DFT results

* zinc-blende GaSb (space group F-43m), Ca on Ga's site: r²SCAN+rVV10 distance from the Ca atom to its nearest neighbour, Sb (charge -1) 2.94 Å, displacement of the Ca atom from the lattice site (charge -1) 2.26 Å